Computed values

- magnesium lanthanum vanadium oxide (MgLa2VO6) (space group R-3): HSE a 5.559 Å, lattice constant c 13.24 Å, density 6.313 g/cm^3, ⟨dNN⟩ 2.029 Å, smallest interatomic separation 1.920 Å